First-principles data

At the r2SCAN-L level, platinum replacing copper (PtCu) in CaCu2Si [P6_3/mmc] (1/16 substitution) (remark: doubtful: it includes the strain energy of another functional's geometry) shows an energy of substitution of -1.09 eV.
At the sX-LDA level, Ca2PtAl3 [R-3m] shows a density of states N(E) averaged over approximately EF ± 0.4 eV of 0.413 states/eV per atom.